ordered LiGaTe$_{0.5}$S$_{1.5}$(3 0 -1) surface (space group C2, #5); r2SCAN+rVV10; surface energy 0.61 J/m²
InSbS3 (space group Cmc21); r2SCAN+rVV10; density 4.65 g/cm³; energy above competing phases 68 meV/atom; cohesive energy 3.40 eV/atom
TiBa$_{3}$S$_{5}$ (space group I4/mcm, #140); HSE; calculated least direct gap 2.26 eV; calculated band gap with spin-orbit coupling 2.26 eV
CoTeO$_{4}$ (space group P2$_{1}$/c, #14); r2SCAN+U; net magnetic moment 0.00 μB per atom
InY$_{4}$Te$_{3}$(1 0 0) surface (space group Pm-3m, #221), sites: 1; RPA, on RPBE's structures; adsorption energy of H in the RPA 0.00 eV
ordered Cd$_{0.0625}$Zn$_{0.9375}$AlON (space group Cm, #8); r2SCANh; net magnetic moment 0.00 μB per atom
LuGa$_{3}$N$_{20}$O$_{56}$(1 0 0) surface (space group I-4, #82); r2SCAN+rVV10; surface energy 0.23 J/m²
antiperovskite CuFe$_{3}$N(1 1 1) surface; r²SCAN; work function 5.20 eV